First-principles data

When a defect pair of substitutional nitrogen on the oxygen site and substitutional hafnium on the indium site in bixbyite indium(III) oxide (charge state 0, at the In site coordinated by 6 O at 2.13–2.23 Å) is calculated with r²SCAN, the Bader partial charge q on one indium atom lying 5.1 Å from the defect center is 1.94 e.